AMSET without the carriers' screening of phonons (r²SCAN's bands fitted to HSE06's, with spin-orbit coupling) predicts that Cd1 O3 Zn2 [Cc] has a POP share of the total electron scattering rate at 600 K (pure crystal) of 86 %, an AMSET n-type PF_best/PF_worst at 600 K and the optimal doping for the best axis of 1.0, an n-type PF_max at 600 K (AMSET, best axis) of 3.4 μW/(cm K²), an n-type electrical conductivity from AMSET at a carrier density of 10¹⁹ cm⁻³ and T = 600 K of 87 S/cm and an AMSET-calculated mobility at 600 K for an electron concentration of 10¹⁹ cm⁻³ of 54 cm² V⁻¹ s⁻¹.